DFT results

PBEsol on HSE06 geometries predicts that the O_i–Hf_Zr complex in monoclinic ZrO2 in No. 14 (charge -1, spin 1/2, about C1 symmetry, nucleus: Zr with 8 O at 2.07 to 2.33 Å, 2.11 Å from the atom with the most spin) (remark: this charge is never the stable one) has a quadrupolar coupling constant of ⁹¹Zr of 25.4 MHz and a Voronoi spin population of the atom of -0.013 electrons.

r²SCAN on HSE06 geometries predicts that interstitial H next to interstitial H in ZrSiO4 in I41/amd (charge +1, spin 1/2, about C1 symmetry, nucleus: Zr with 8 O at 2.16 to 2.49 Å, with the most spin) (remark: not checked against measurements; this charge is never the stable one) has a quadrupolar coupling constant of ⁹¹Zr of -52.4 MHz.

DFT-HSE06 predicts that Mg on Hf's site next to W on Hf's site in HfZrO4 in Pc (polar orthorhombic phase, Hf and Zr in alternate (001) planes, charge -2, spin 1, about C1 symmetry, nucleus: Zr with 7 O at 2.07 to 2.31 Å, 3.4 Å from the atom with the most spin) (remark: not checked against measurements) has a quadrupolar coupling constant of ⁹¹Zr of -20.8 MHz and an electric field gradient asymmetry parameter of 0.69.